Compound & Case & Theory & Remark & Shortest P-Ru distance [Å] & Shortest P-Al distance [Å] & Bader charge of the P solute [e] & Expansion normal to the boundary, relative to the clean one [Å] \\
\hline
substitutional P on the Ru site at the Σ7(321)[-111] symmetric tilt grain boundary in CsCl-type RuAl & with 3.0 solute atoms per square nanometre & r2SCAN & the solute changed the boundary's structure & 2.26 & 2.54 & -0.95 & 0.04 \\